DFT results

Task: estimate the RPBE result for a W substitutional on Mo (W_Mo) in cubic intermetallic Mo3Al (space group Pm-3n) (remark: not checked against measurements).
Answer: formation energy relative to that of W's most stable site (extreme Mo-rich limit, where a native defect costs no energy) 0.32 eV, formation energy relative to that of W's most stable site (extreme Al-rich limit, where a native defect costs no energy) 0.00 eV and formation energy relative to that of W's most stable site (chemical potentials midway between their two extremes) 0.00 eV

Task: estimate the r²SCAN result for a W substitutional on Ni (W_Ni) in trigonal intermetallic Ni2Al3 (space group P-3m1) (remark: not checked against measurements).
Answer: formation energy relative to that of W's most stable site (extreme Ni-rich limit, where a native defect costs no energy) 1.98 eV, formation energy relative to that of W's most stable site (extreme Al-rich limit, where a native defect costs no energy) 1.00 eV and formation energy relative to that of W's most stable site (chemical potentials midway between their two extremes) 1.49 eV

Task: estimate the RPBE result for a W substitutional on Si (W_Si) in orthorhombic platinum silicide PtSi (space group Pnma) (remark: not checked against measurements; the crystal distorts easily, so it may depend on the cell).
Answer: formation energy relative to that of W's most stable site (extreme Pt-rich limit, where a native defect costs no energy) 2.61 eV, formation energy relative to that of W's most stable site (extreme Si-rich limit, where a native defect costs no energy) 3.77 eV and formation energy relative to that of W's most stable site (chemical potentials midway between their two extremes) 3.19 eV

Q: What does r²SCAN give for a W substitutional on Ti (W_Ti) in orthorhombic titanium silicide TiSi2 (space group Fddd) (with a the shortest axis and c the longest) (remark: not checked against measurements)?
A: The formation energy relative to that of W's most stable site (extreme Ti-rich limit, where a native defect costs no energy) is 0.00 eV, the formation energy relative to that of W's most stable site (extreme Si-rich limit, where a native defect costs no energy) is 0.00 eV and the formation energy relative to that of W's most stable site (chemical potentials midway between their two extremes) is 0.00 eV.

Task: estimate the GGA-PBEsol result for a W substitutional on Ru (W_Ru) in cubic intermetallic RuAl (space group Pm-3m) (remark: not checked against measurements).
Answer: formation energy relative to that of W's most stable site (extreme Ru-rich limit, where a native defect costs no energy) 3.31 eV, formation energy relative to that of W's most stable site (extreme Al-rich limit, where a native defect costs no energy) 1.03 eV and formation energy relative to that of W's most stable site (chemical potentials midway between their two extremes) 2.17 eV

Task: estimate the RPBE result for a W substitutional on Cu (W_Cu) in monoclinic intermetallic CuAl (space group C2/m) (the 4i Cu site whose nearest neighbor is Al at 2.38 Å, cell with β = 125°) (remark: not checked against measurements).
Answer: formation energy relative to that of W's most stable site (extreme Cu-rich limit, where a native defect costs no energy) 0.21 eV, formation energy relative to that of W's most stable site (extreme Al-rich limit, where a native defect costs no energy) 0.21 eV and formation energy relative to that of W's most stable site (chemical potentials midway between their two extremes) 0.21 eV

Task: estimate the GGA-PBEsol result for a W substitutional on Mo (W_Mo) in tetragonal molybdenum silicide MoSi2 (space group I4/mmm) (remark: not checked against measurements).
Answer: formation energy relative to that of W's most stable site (extreme Mo-rich limit, where a native defect costs no energy) 0.41 eV, formation energy relative to that of W's most stable site (extreme Si-rich limit, where a native defect costs no energy) 0.00 eV and formation energy relative to that of W's most stable site (chemical potentials midway between their two extremes) 0.00 eV